First-principles data

Compound; Space group; Case; Functional; Remark; Result
zinc-blende GaAs; F-43m; Tc on Ga's site, in its lowest form at each charge; HSE06; -; "relaxation volume (charge +1, Fermi level at the valence band top) 0.3 Å³; relaxation volume (charge +1, Fermi level at the conduction band bottom) 19.1 Å³; slope of the formation energy with tensile biaxial strain in the (001) plane (charge +1, Fermi level at the valence band top) -2 meV/%; slope of the formation energy with tensile strain under uniaxial stress along [110] (charge +1, Fermi level at the valence band top) -1 meV/%"
HfZrO4; Pc; Si on Hf's site next to Sr on Hf's site, an ordered alloy, in its lowest form at each charge; HSE06; not checked against measurements; "relaxation volume (charge -2, Fermi level at the valence band top) 10.8 Å³; relaxation volume (charge -2, Fermi level at the conduction band bottom) 7.3 Å³; slope of the formation energy with tensile biaxial strain in the (001) plane (charge -2, Fermi level at the valence band top) -188 meV/%; slope of the formation energy with tensile strain under uniaxial stress along [100] (charge -2, Fermi level at the valence band top) -21 meV/%"
rutile GeO2; P42/mnm; As on Ge's site next to Ga on Ge's site, in its lowest form at each charge; DD-r2SCAN; not checked against measurements; "relaxation volume (charge 0) 1.3 Å³; slope of the formation energy with tensile biaxial strain in the (001) plane (charge 0) -27 meV/%; slope of the formation energy with tensile strain under uniaxial stress along [100] (charge 0) -7 meV/%"
magnesia (MgO); -; Ga-Li pair (Ga_Mg–Li_Mg), lowest formation energy configuration for each q; DD-r2SCAN; "the pair may not be bound; not checked against measurements"; "relaxation volume (charge -2, Fermi level at the valence band top) 16.1 Å³; relaxation volume (charge -2, Fermi level at the conduction band bottom) -4.6 Å³; slope of the formation energy with tensile biaxial strain in the (001) plane (charge -2, Fermi level at the valence band top, minimum over orientations) -256 meV/%; slope of the formation energy with tensile biaxial strain in the (001) plane (charge -2, Fermi level at the valence band top, maximum over orientations) -251 meV/%; slope of the formation energy with tensile strain under uniaxial stress along [110] (charge -2, Fermi level at the valence band top, minimum over orientations) -126 meV/%; slope of the formation energy with tensile strain under uniaxial stress along [110] (charge -2, Fermi level at the valence band top, maximum over orientations) -109 meV/%"
tantalum hemicarbide (Ta2C); #164; Cl in an interstitial position (Cl_i), ground-state site, Cl displaces host C from its site, 6-fold Ta coordination, ejected C off the lattice; r2SCAN; rough, from a coarse k-mesh; relaxation volume 12.4 Å³
α-quartz SiO2; P3221; Al on Si's site next to interstitial K, in its lowest form at each charge; HSE06; "depends on the cell's size; not checked against measurements"; "relaxation volume (charge +1, Fermi level at the valence band top) 41.4 Å³; relaxation volume (charge +1, Fermi level at the conduction band bottom) 58.3 Å³"
monoclinic hafnium dioxide; #14; F-La pair (F_O–La_Hf), lowest formation energy configuration for each q; DD-r2SCAN; not checked against measurements; "relaxation volume (charge +1, Fermi level at the valence band top) 12.6 Å³; relaxation volume (charge +1, Fermi level at the conduction band bottom) 13.8 Å³"
germanium (Ge); -; Ga-Sb pair (Ga_Ge–Sb_Ge), lowest formation energy configuration for each q; DD-r2SCAN; -; "relaxation volume (charge 0) 11.8 Å³; slope of the formation energy with tensile biaxial strain in the (001) plane (charge 0) -71 meV/%; slope of the formation energy with tensile strain under uniaxial stress along [110] (charge 0, minimum over orientations) -35 meV/%; slope of the formation energy with tensile strain under uniaxial stress along [110] (charge 0, maximum over orientations) -34 meV/%"
silicon (Si); -; Ga–vacancy pair (Ga_Si–V_Si), lowest formation energy configuration for each q; DD-r2SCAN; -; "relaxation volume (charge 0) -7.2 Å³; slope of the formation energy with tensile biaxial strain in the (001) plane (charge 0, minimum over orientations) 21 meV/%; slope of the formation energy with tensile biaxial strain in the (001) plane (charge 0, maximum over orientations) 127 meV/%; slope of the formation energy with tensile strain under uniaxial stress along [110] (charge 0, minimum over orientations) -15 meV/%; slope of the formation energy with tensile strain under uniaxial stress along [110] (charge 0, maximum over orientations) 111 meV/%"
sapphire (aluminium oxide); -; Cl-vacancy pair (Cl_O–V_Al), lowest formation energy configuration for each q; HSE06; "the spin is unsure; not checked against measurements"; "relaxation volume (charge 0) 8.7 Å³; slope of the formation energy with tensile biaxial strain in the (001) plane (charge 0) -243 meV/%; slope of the formation energy with tensile strain under uniaxial stress along [100] (charge 0, minimum over orientations) -170 meV/%; slope of the formation energy with tensile strain under uniaxial stress along [100] (charge 0, maximum over orientations) 21 meV/%"
cubic boron arsenide; #216; Mn incorporated on the B sublattice (Mn_B), lowest formation energy configuration for each q; DD-r2SCAN; not checked against measurements; "relaxation volume (charge -1, Fermi level at the valence band top) 17.8 Å³; relaxation volume (charge -1, Fermi level at the conduction band bottom) 18.9 Å³; slope of the formation energy with tensile biaxial strain in the (001) plane (charge -1, Fermi level at the valence band top) -248 meV/%; slope of the formation energy with tensile strain under uniaxial stress along [110] (charge -1, Fermi level at the valence band top) -122 meV/%"
disilicon dinitride oxide (Si2N2O); #36; N-H pair (N_O–H_i), lowest formation energy configuration for each q; DD-r2SCAN; not checked against measurements; "relaxation volume (charge 0) 0.6 Å³; slope of the formation energy with tensile biaxial strain in the (001) plane (charge 0) -36 meV/%; slope of the formation energy with tensile strain under uniaxial stress along [100] (charge 0) -41 meV/%"